When W₄Mo₂C₃Si₃ [P3m1, No. 156] is calculated with r²SCAN+SOC, the volume is 12 A^3/atom.
We ran PBEsol on Ta2CrCo [Fm-3m] and found that its volume is 14 A^3/atom.
When IrAl₇ [Pmmm, No. 47] is calculated with r2SCAN, the volume is 15 A^3/atom.
When Y₂Ga [I4/mmm, No. 139] is calculated with optPBE-vdW, the volume is 27 A^3/atom.